Simulation summary

| Crystal | Space group | Functional | Result |
|---|---|---|---|
| Sc3Au4Ga7 | C2/m | r²SCAN | ΔE$_{f}$ -0.54 eV per atom |
| Mg7Ga | P-6m2 | r²SCAN | net magnetic moment μ 0.00 μ_B/atom |
| kagome Bi$_{5}$Ti$_{3}$Cs | - | r²SCAN | modulus of rigidity (G) 15 GPa; Young modulus 37 GPa |
| AlPtMn | P$\bar{6}$2m | r2SCAN+DMFT at 600 K with a fixed double counting, paramagnetic, with an assumed rate for phonons | dc resistivity ρ at T = 600 K (DMFT) 156 μΩ·cm; paramagnetic-state thermoelectric power at 600 K from dynamical mean-field theory 5 μV/K |